galena (PbS) (Fm-3m) | r2SCAN+rVV10 | crystal density 7.58 g/cm^3 | E_coh 3.76 eV per atom; vs experimental value: density 7.6 g/cm³ (rock salt, 300 K), cohesive energy 570 kJ/mol (heats of formation)
Cs2LiIrC6N6 (Fm-3m) | r2SCAN | ΔEf -0.32 eV per atom